First-principles data

Crystal, System, Method, Remark, ⁶⁹Ga isotropic hyperfine coupling [MHz], Dipolar hyperfine coupling T(⁶⁹Ga) (A∥ = A_iso + 2T) [MHz]
GaAs (gallium arsenide), "N dopant on an As site next to a S dopant on an As site, charge 0, spin 1/2, about Cs symmetry, nucleus: Ga with 4 As at 2.45 to 2.47 Å, 4.36 Å from the atom with the most spin, mean of 2 alike", HSE06, this charge is never the stable one; probably depends on the cell's size; the isotropic part lacks core polarization, 89.3, 2.78
GaN (gallium nitride), "Li dopant on a Ga site next to a Mn dopant on a Ga site, charge -2, spin 2, about Cs symmetry, nucleus: Ga with 4 N at 1.92 to 1.96 Å, 3.2 Å from the atom with the most spin, mean of 2 alike", HSE06, the isotropic part lacks core polarization, 10.9, 0.76